First-principles data

According to AM05, a Cu substitutional on Ag (Cu(Ag)) in AgNi4Zr (F-43m) (1 in 4) has an electronic DOS in a window of about ±0.4 eV centered on the Fermi energy of 0.774 states/eV per atom.
At the optB88-vdW level, a neutral Ta vacancy (site 1 of 2) in Ta2W2SSe7 (P3m1) (48-atom cell) shows an electronic DOS in a window of about ±0.4 eV centered on the Fermi energy of 0.327 states/eV per atom.
According to HSE06+D3(BJ), an In substitutional on Sn (In(Sn)) (site 2 of 4) in Sn4S7Te (Pm) (25% In) (remark: doubtful: the average over energy may be far from the value at the Fermi level itself, and can even change the other way) has an electronic DOS in a window of about ±0.4 eV centered on the Fermi energy of 0.188 states/eV per atom.
According to DFT (PBEsol), the (110) surface of MoFe2Al (Fm-3m) (10.2 Å film) (remark: not the ground state) has an electronic DOS in a window of about ±0.2 eV centered on the Fermi energy of 0.744 states/eV per atom, a spin polarization near E_F of -21.53 % and a largest single-site spin moment (m_max) of 0.725 μ_B.
At the DFT (PBEsol) level, a neutral H interstitial defect (H(i)) in Al4Ti2Sc (I4/mmm) (28-atom cell) shows an electronic DOS in a window of about ±0.4 eV centered on the Fermi energy of 0.821 states/eV per atom.
According to r2SCAN meta-GGA, a neutral Co vacancy (site 2 of 4) in Co7Ge4 (P-6m2) (33-atom cell) has an electronic DOS in a window of about ±0.4 eV centered on the Fermi energy of 0.617 states/eV per atom, a spin polarization near E_F of -41.85 %, a net magnetic moment of the simulation cell (spin only) of 25.68 μ_B and a largest single-site spin moment (m_max) of 2.135 μ_B.
According to DFT (PBEsol), V2ZnMg3O8 (R-3m) has an atomic volume of 10.4 Å3/atom.
According to DFT-LDA, ScInAlN3 (C2/c) (remark: doubtful) has a hole eff. mass (directional harmonic avg.) of 0.595 m0.